At the r²SCAN level, NaCd₂AlS₄ (sodium cadmium aluminum sulfide) [I-42m, no. 121] (same cell size and shape as AgCd₂AlS₄) shows a theoretical minimum direct band gap of 2.827 eV. At the r²SCAN level, the Ta-Al-W-Ti compound Ta₂AlW₆Ti₃ [Imm2, no. 44] shows a formation energy of -0.04 eV per atom. At the PET-OMAD-S (machine-learned potential) level, Ti₃Ir₂Si₃ (titanium iridium silicide) [P-62m, no. 189] shows a C44 of 101.2 GPa, a Poisson's ratio νH in the Hill approximation of 0.252, a longitudinal acoustic velocity (polycrystalline average) of 5.937 km s⁻¹, a shear sound speed (polycrystalline) of 3.419 km s⁻¹ and a θD from elastic constants of 459.1 K. According to MACE-MPA-0 (machine-learned potential), InGa₃Sb₃As [Pmm2, no. 25] (uniaxially strained by +1.5% along [100]) has a total energy per atom referenced to zero strain of 1.222 meV/atom and a σ (uniaxial, tension positive) of 0.876 GPa. At the r²SCAN+D3(BJ) level, Ga₂BiSbSe₄Te₂ [Cm, no. 8] (same cell size and shape as In₂BiSbSe₄Te₂) shows a mean nearest-neighbour (NN) spacing of 2.624 Å and an average of the 6 shortest interatomic distances from the Ga site of 2.899 Å. At the PET-OMat-S (machine-learned potential) level, HfSn₃S₇Se [R3m, no. 160] shows a formation energy of -0.63 eV per atom. According to SevenNet-0 (machine-learned potential), Cu₆SnGe (copper tin germanide) [P-6m2, no. 187] has a cell volume per atom of 13.7 Å^3/atom. At the B1WC level, Ga5AlP4Sb2 [Pmm2] (-0.75% biaxial strain in the (001) plane) shows a theoretical bandgap of 1.07 eV. At the MACE-MPA-0 (machine-learned potential) level, aluminum monoxycarbide [I-42d, no. 122] shows a cell volume per atom of 11.5 Å^3/atom. According to DFT-LDA, Ge₆SiC [P3m1, no. 156] (+1.5% isotropic strain within the (0001) plane) (remark: without LO-TO splitting) has an ω_max(Γ) of 655 cm^-1. According to RPA@r²SCAN, BST50 [Fm-3m, no. 225] has a formation energy of -3.38 eV per atom. At the r²SCAN level, ZnPtO₃ (zinc platinum oxide) [R3c, no. 161] shows a cell volume per atom of 10.6 Å^3/atom. At the r²SCAN level, CdZnPbO₄ (cadmium zinc lead oxide) [Imma, no. 74] shows a formation energy of -1.21 eV per atom. According to PET-OMat-S (machine-learned potential), Ba₂Zn₄Al₂SiGe [Amm2, no. 38] has a formation energy of -0.30 eV per atom. According to PET-MAD-S 1.6+D3(BJ) (machine-learned potential), InSbSTe₂ [C2/m, no. 12] has a bulk elastic modulus of 30 GPa. According to OFR2, YAlC (yttrium aluminum carbide) [Cmcm, no. 63] has an average DOS within approximately ±0.2 eV of the Fermi level of 0.130 states/eV per atom. According to HISS, the Zr-Ti-Cu compound ZrTi₃Cu₄ [P4mm, no. 99] (same cell size and shape as ZrTi₃Au₄) has an average DOS within approximately ±0.2 eV of the Fermi level of 0.524 states/eV per atom. According to SCAN+rVV10, Ta2Ni4Al3Ge3 [I4/mmm] has a cell volume per atom of 13.1 Å^3/atom. At the GGA-PBEsol level, AgSb₃S₆ [P-1, no. 2] (same cell size and shape as AgBi₃S₆) (remark: doubtful: differences from other cells or methods may come from unequal k-meshes, smearings or other settings) shows a lowest zone-center optical phonon frequency (negative if imaginary) of -27.83 cm^-1. At the r²SCAN level, ScHf3Nb2 [P-62m] shows a theoretical bandgap of 0.00 eV. According to GGA-PBEsol, the Mn-Al-Sn compound MnAlSn [Pnma, no. 62] has a cell volume per atom of 15.2 Å^3/atom. At the r²SCAN level, the Zr-Ti-Ir-In compound Zr₂TiIr₂In₃ [Amm2, no. 38] shows a formation energy of -0.68 eV per atom. According to rMS-RPBEl, ScInSb₂S₆ [R3m, no. 160] (+3% biaxial strain parallel to (0001), zero out-of-plane strain) has a theoretical minimum direct band gap of 0.886 eV. At the HSE03 level, HfAgGa [Amm2] shows an average DOS within approximately ±0.4 eV of the Fermi level of 0.455 states/eV per atom. At the r²SCAN-L level, the In-Nb-Cu compound InNbCu₄ [F-43m, no. 216] (remark: doubtful: a missing or small moment may come from starting with too little spin, or none) shows a net magnetic moment μ of 0.00 Bohr magnetons per atom. According to optPBE-vdW, PdAlO₂ (palladium aluminum oxide) [P6₃/mmc, no. 194] has a theoretical bandgap of 0.00 eV. At the HSE level, KSc₂FeO₆ (potassium scandium iron oxide) [R-3, no. 148] shows a maximum local spin moment of 2.804 μ_B. According to rVV10, Nb₃WO₈ (niobium tungsten oxide) [R3m, no. 160] has an average DOS within approximately ±0.4 eV of the Fermi level of 0.576 states/eV per atom and a highest Γ-point phonon frequency of the simulation cell of 689.1 cm^-1. At the MACE-MPA-0 (machine-learned potential) level, Sr₂Pb₄Te₅S [C2/m, no. 12] shows a cell volume per atom of 34.8 Å^3/atom. At the r²SCAN-L level, ScAlN2 [R-3m] (+3% biaxial strain in the (0001) plane) shows a theoretical bandgap of 0.73 eV. At the TM level, Mg₂GeS₄ [I-42m, no. 121] (remark: doubtful: it includes the strain energy of another functional's geometry) shows a formation energy of -1.02 eV per atom. At the HSE level, the Co-Rh-Al compound Co₂RhAl [P4/mmm, no. 123] shows a theoretical bandgap of 0.00 eV.